Simulation summary

[GGA-PBE] Pt2AgCu4Al3 [#8]: ΔE_f = -0.34 eV/atom
[GGA-PBEsol] MnP-type NiSi [Pnma]: ΔE_f = -0.59 eV/atom; vs experiment: formation enthalpy -85.9 kJ/mol